First-principles data

r²SCAN gives an O atom (bonded to 2 In and 1 Zn; 3.58 Å from the defect) at interstitial H (charge +1; as a hydroxyl; nearest metals Zn at 2.4 Å, In at 2.7 Å, In at 2.7 Å, In at 2.7 Å and Ga at 3.4 Å) in amorphous multicomponent oxide with In, Ga and Zn cations in a mole ratio of 3:1:2 (remark: such values missed their lab check; a learned potential made the glass) a quadrupole coupling C_Q of ¹⁷O of 3.31 MHz and a field-gradient asymmetry η of 0.63.
LAK on r²SCAN geometries gives an O atom (neighbours Zn at 2.02 Å (which has 3 O), Zn at 2.03 Å (4 O), In at 2.16 Å (6 O), In at 2.17 Å (6 O); 2.52 Å from the defect) at an O vacancy (charge 0; the missing O was bonded to 1 Ga and 2 Zn; nearest metals Ga at 1.5 Å, Zn at 1.5 Å, Zn at 2.2 Å, Ga at 3.2 Å and Ga at 3.6 Å) in amorphous InGaZnO4 (remark: such values missed their lab check; a learned potential made the glass) a quadrupole coupling C_Q of ¹⁷O of -2.57 MHz and a field-gradient asymmetry η of 0.79.